Simulation summary

* HF₂⁻-induced splitting of the Zr–N bond in the oxidized zirconium nitride surface model Zr(OH)₃-NH₂ under aqueous conditions, 3 additional explicit H₂O, etchant at 1 mol L⁻¹, path starting with binding of the new group at the metal center: ωB97M-V/C-PCM//B3LYP-D4 (remark: this method missed its lab check; the metal has fewer neighbors than in many solids, so may react far more easily than its film; the metal may hold too few waters; ωB97M-V's barriers on metals are below measured ones) activation free energy at 25 °C (largest rise from the reactants or any earlier minimum) 56.5 kJ mol⁻¹, log10 of the pseudo-first-order Eyring rate constant per bond in s⁻¹ at 25 °C and 1 mol/L etchant 2.9
* acid-assisted (H₃O⁺) Si–N bond breaking by H2O at Si(OH)₂-NH in the Si3N4 model ring Si(OH)₂NH(SiH₂NH)₂ in aqueous medium, 3 extra explicit H2O, [etchant] = 1 M, second alternative to the lowest path found, associative: ωB97M-V/C-PCM//B3LYP-D4 (remark: this method missed its lab check; ωB97M-V's Si-N barriers are far below those from measured etch rates) activation free energy at 25 °C (largest rise from the reactants or any earlier minimum) 42.0 kJ mol⁻¹
* the aqueous cleavage of the Si-O bond of SiF2-O in the ring SiF2O(SiH2O)3 (a cluster model of SiO2) by HF with H3O⁺, 3 further explicit waters, etchant at 1 mol/L, its parts already together, associative path: PBE0-D3(BJ)/SMD//B3LYP-D4 (remark: this method missed its lab check) activation free energy at 25 °C (largest rise from the reactants or any earlier minimum) 60.1 kJ mol⁻¹, log10 of the per-bond transition state theory rate in s⁻¹ at 25 °C with 1 M preformed etchant complex 2.3
* H₃O⁺-promoted hydrolysis of the Si–O bond in the Ga silicate model cluster Si(OH)₃-OGa(OH)₂(H₂O) in water, microsolvated by 3 extra waters, 1 mol/L etchant, associative route: ωB97M-V/C-PCM//B3LYP-D4 (remark: this method missed its lab check; the metal has fewer neighbors than in many solids, so may react far more easily than its film; the metal may hold too few waters; forms with a further bridge, which can be much lower, were left out) activation free energy at 25 °C (largest rise from the reactants or any earlier minimum) 62.2 kJ mol⁻¹, log10 of the pseudo-first-order Eyring rate constant per bond in s⁻¹ at 25 °C and 1 mol/L etchant 1.9
* the aqueous cleavage of the Al-N bond of [Al(OH)3-NH2]⁻ (a cluster model of AlN in an alkali) by OH⁻, 3 further explicit waters, etchant at 1 mol/L, hydrolysis: LC-ωPBE-D3(BJ)/SMD//B3LYP-D4 (remark: this method missed its lab check; continuum solvation is poor at so high a charge; the metal has fewer neighbors than in many solids, so may react far more easily than its film; the metal may hold too few waters; ωB97M-V's barriers on metals are below measured ones) activation free energy at 25 °C (largest rise from the reactants or any earlier minimum) 9.0 kJ mol⁻¹, log10 of the pseudo-first-order Eyring rate constant per bond in s⁻¹ at 25 °C and 1 mol/L etchant 11.2
* the aqueous oxidation of the Ge-H bond of Ge(SiH3)F2-H (a cluster model of SiGe) by peracetic acid, 3 further explicit waters, etchant at 1 mol/L, multistep oxidation: LC-ωPBE-D3(BJ)/SMD//B3LYP-D4 (remark: this method missed its lab check; ωB97M-V's barriers for Ge and SiGe are far above those from measured etch rates) activation free energy at 25 °C (largest rise from the reactants or any earlier minimum) 151.8 kJ mol⁻¹, log10 of the pseudo-first-order Eyring rate constant per bond in s⁻¹ at 25 °C and 1 mol/L etchant -13.8
* the aqueous cleavage of the Si-O bond of Si(OSiH3)2(OCH3)-OSiH3 (a cluster model of SiO2) by F⁻, 3 further explicit waters, etchant at 1 mol/L, associative path: r2SCAN-D4/SMD//B3LYP-D4 (remark: this method missed its lab check) activation free energy at 25 °C (largest rise from the reactants or any earlier minimum) 74.1 kJ mol⁻¹, log10 of the pseudo-first-order Eyring rate constant per bond in s⁻¹ at 25 °C and 1 mol/L etchant -0.2
* Zr–O bond cleavage by H₃PO₄ in the zirconium silicate cluster model Zr(OH)₃-OSi(OH)₃ in aqueous solution, 3 additional explicit H₂O, etchant at 1 mol L⁻¹, path starting with binding of the new group at the metal center: ωB97M-V/C-PCM//B3LYP-D4 (remark: this method missed its lab check; the metal has fewer neighbors than in many solids, so may react far more easily than its film; the metal may hold too few waters; ωB97M-V's barriers on metals are below measured ones; forms with a further bridge, which can be much lower, were left out) activation free energy at 25 °C (largest rise from the reactants or any earlier minimum) 56.4 kJ mol⁻¹, log10 of the pseudo-first-order Eyring rate constant per bond in s⁻¹ at 25 °C and 1 mol/L etchant 2.9
* Si(OH)₃–OSiH₃ + H2O (aqueous Si–O cleavage, SiO₂ cluster model), microsolvated by 4 additional waters, in pure water, associative channel: ωB97M-V/SMD//B3LYP-D4 (remark: this method missed its lab check) activation free energy at 25 °C (largest rise from the reactants or any earlier minimum) 85.3 kJ mol⁻¹, log10 of the per-bond transition state theory rate in s⁻¹ at 25 °C in pure H2O -2.1
* Ge–H bond cleavage in the germanium cluster model GeH(GeH₃)(OH)-H by HF₂⁻ in aqueous solution, 3 additional explicit water molecules, 1 M etchant, direct pathway without adduct formation: ωB97M-V/C-PCM//B3LYP-D4 (remark: this method missed its lab check; ωB97M-V's barriers for Ge and SiGe are far above those from measured etch rates) activation free energy at 25 °C (largest rise from the reactants or any earlier minimum) 119.1 kJ mol⁻¹, log10 of the pseudo-first-order Eyring rate constant per bond in s⁻¹ at 25 °C and 1 mol/L etchant -8.1
* acid hydrolysis of the In–As bond in the InAs cluster model In(OH)₂(H₂O)-AsH₂ by aqueous H₃O⁺, hydrolytic pathway, 1 M etchant, 3 added explicit waters: LC-ωPBE-D3(BJ)/SMD//B3LYP-D4 (remark: this method missed its lab check; the metal has fewer neighbors than in many solids, so may react far more easily than its film; the metal may hold too few waters; ωB97M-V's barriers on metals are below measured ones) activation free energy at 25 °C (largest rise from the reactants or any earlier minimum) 81.8 kJ mol⁻¹, log10 of the pseudo-first-order Eyring rate constant per bond in s⁻¹ at 25 °C and 1 mol/L etchant -1.5
* the aqueous cleavage of the Al-O bond of Al(OH)2(H2O)-OSi(OH)3 (a cluster model of a silicate of Al) by NH3, 3 further explicit waters, etchant at 1 mol/L, a path on which the metal first binds the new group: ωB97M-V/SMD//B3LYP-D4 (remark: this method missed its lab check; the metal has fewer neighbors than in many solids, so may react far more easily than its film; the metal may hold too few waters; ωB97M-V's barriers on metals are below measured ones; forms with a further bridge, which can be much lower, were left out) activation free energy at 25 °C (largest rise from the reactants or any earlier minimum) 57.1 kJ mol⁻¹, log10 of the pseudo-first-order Eyring rate constant per bond in s⁻¹ at 25 °C and 1 mol/L etchant 2.8